Computed values

| crystal | symmetry | theory | result |
|---|---|---|---|
| MnRh5S8 | F-43m, cubic | r2SCAN | 300 K effective density of valence-band states NV 1.1e+20 cm⁻³; splitting between the top valence band and the next same-spin band 0.00 eV; absolute energy difference between the majority- and minority-spin VBMs 0.03 eV |
| K3Ba2NpO6 | C2/m, monoclinic | r2SCAN | 300 K effective density of valence-band states NV 8.5e+20 cm⁻³; splitting between the top valence band and the next same-spin band 0.48 eV; absolute energy difference between the majority- and minority-spin VBMs 2.09 eV |
| Na2V(CO3)(PO4) | P2_1, monoclinic | r²SCAN+U | 300 K effective density of valence-band states NV 2.7e+20 cm⁻³; splitting between the top valence band and the next same-spin band 0.12 eV; absolute energy difference between the majority- and minority-spin VBMs 1.76 eV |
| V6O7F5 | P1 | r²SCAN+U | 300 K effective density of valence-band states NV 1.9e+20 cm⁻³; splitting between the top valence band and the next same-spin band 0.17 eV; absolute energy difference between the majority- and minority-spin VBMs 2.13 eV |
| Tl2CuPa2S6 | C2/m | r²SCAN+rVV10 | 300 K effective density of valence-band states NV 8.7e+20 cm⁻³; splitting between the top valence band and the next same-spin band 1.04 eV; absolute energy difference between the majority- and minority-spin VBMs 1.10 eV |
| CaNi(CO3)2 | R-3 | r²SCAN+U | 300 K effective density of valence-band states NV 1.8e+20 cm⁻³; splitting between the top valence band and the next same-spin band 0.28 eV; absolute energy difference between the majority- and minority-spin VBMs 0.45 eV |
| Co2Fe3Nb(PO4)6 | R3, rhombohedral | r²SCAN+U | 300 K effective density of valence-band states NV 3e+20 cm⁻³; splitting between the top valence band and the next same-spin band 0.02 eV; absolute energy difference between the majority- and minority-spin VBMs 0.11 eV |
| Li5Ni4MnO10 | P-1, triclinic | r²SCAN+U | 300 K effective density of valence-band states NV 1.7e+20 cm⁻³; splitting between the top valence band and the next same-spin band 0.03 eV; absolute energy difference between the majority- and minority-spin VBMs 0.82 eV |
| NaGd(SO4)2 | P21/m | r2SCAN | 300 K effective density of valence-band states NV 6.9e+20 cm⁻³; splitting between the top valence band and the next same-spin band 0.00 eV; absolute energy difference between the majority- and minority-spin VBMs 0.01 eV |
| AgS2O6F2 | P2_1/c, monoclinic | r2SCAN | 300 K effective density of valence-band states NV 1.1e+20 cm⁻³; splitting between the top valence band and the next same-spin band 0.05 eV; absolute energy difference between the majority- and minority-spin VBMs 0.29 eV |
| La12Mn3Al4Se28 | P1 | r²SCAN+rVV10 | 300 K effective density of valence-band states NV 1e+20 cm⁻³; splitting between the top valence band and the next same-spin band 0.01 eV; absolute energy difference between the majority- and minority-spin VBMs 0.03 eV |
| RbLiNpO3 | Cmcm, orthorhombic | r2SCAN | 300 K effective density of valence-band states NV 1e+21 cm⁻³; splitting between the top valence band and the next same-spin band 0.00 eV; absolute energy difference between the majority- and minority-spin VBMs 2.38 eV |
| K2CeCuF8 | P-1 | r2SCAN | 300 K effective density of valence-band states NV 7.4e+20 cm⁻³; splitting between the top valence band and the next same-spin band 0.22 eV; absolute energy difference between the majority- and minority-spin VBMs 0.04 eV |
| Ca3Fe2(SeO3)6 | R-3c, rhombohedral | r²SCAN+U | 300 K effective density of valence-band states NV 1.3e+21 cm⁻³; splitting between the top valence band and the next same-spin band 0.00 eV; absolute energy difference between the majority- and minority-spin VBMs 0.01 eV |
| SrLa3Mn3CrO12 | R3, rhombohedral | r²SCAN+U | 300 K effective density of valence-band states NV 5.9e+19 cm⁻³; splitting between the top valence band and the next same-spin band 0.56 eV; absolute energy difference between the majority- and minority-spin VBMs 0.80 eV |
| Rb2PuSe3 | C2/m, monoclinic | r²SCAN+rVV10 | 300 K effective density of valence-band states NV 3.3e+20 cm⁻³; splitting between the top valence band and the next same-spin band 0.00 eV; absolute energy difference between the majority- and minority-spin VBMs 0.37 eV |
| Mn2VF8 | I-42m, tetragonal | r²SCAN+U | 300 K effective density of valence-band states NV 3.5e+20 cm⁻³; splitting between the top valence band and the next same-spin band 0.11 eV; absolute energy difference between the majority- and minority-spin VBMs 2.50 eV |
| Fr2NaRuF6 | Fm-3m, cubic | r2SCAN | 300 K effective density of valence-band states NV 2.6e+21 cm⁻³; splitting between the top valence band and the next same-spin band 0.00 eV; absolute energy difference between the majority- and minority-spin VBMs 0.37 eV |
| NiCoF4 | Cmmm, orthorhombic | r²SCAN+U | 300 K effective density of valence-band states NV 1.9e+21 cm⁻³; splitting between the top valence band and the next same-spin band 0.00 eV; absolute energy difference between the majority- and minority-spin VBMs 0.53 eV |
| C5H6NO7V3 | P2_1, monoclinic | r²SCAN+rVV10 | 300 K effective density of valence-band states NV 1.1e+21 cm⁻³; splitting between the top valence band and the next same-spin band 0.00 eV |
| MnScO3 | P2_1/c, monoclinic | r²SCAN+U | 300 K effective density of valence-band states NV 4.9e+20 cm⁻³; splitting between the top valence band and the next same-spin band 0.00 eV; absolute energy difference between the majority- and minority-spin VBMs 1.60 eV |
| Ba6Gd2W3O18 | R-3m, rhombohedral | r2SCAN | 300 K effective density of valence-band states NV 1.6e+20 cm⁻³; splitting between the top valence band and the next same-spin band 0.00 eV; absolute energy difference between the majority- and minority-spin VBMs 0.14 eV |
| AgFeCr4Se8 | F-43m | r2SCAN | 300 K effective density of valence-band states NV 2.6e+19 cm⁻³; splitting between the top valence band and the next same-spin band 0.00 eV; absolute energy difference between the majority- and minority-spin VBMs 0.45 eV |
| Yb2Zn(SO4)2(TeO3)2 | P-1 | r2SCAN | 300 K effective density of valence-band states NV 6.3e+20 cm⁻³; splitting between the top valence band and the next same-spin band 0.01 eV; absolute energy difference between the majority- and minority-spin VBMs 0.04 eV |